Computed values

r2SCAN meta-GGA predicts that AsB in F$\bar{4}$3m, no. 216 (shear plane (110), shear direction [1$\bar{1}$0], remaining stresses zero) has a B-As bond length (most elongated bond of this type) under a shear strain of 0% of 2.072 Å, a B-As bond length (most elongated bond of this type) under a shear strain of 1.4% of 2.073 Å, a B-As bond length (most elongated bond of this type) under a shear strain of 3.5% of 2.073 Å, a B-As bond length (most elongated bond of this type) under a shear strain of 7% of 2.076 Å, a B-As bond length (most elongated bond of this type) under a shear strain of 10.5% of 2.080 Å and a B-As bond length (most elongated bond of this type) under a shear strain of 14% of 2.085 Å.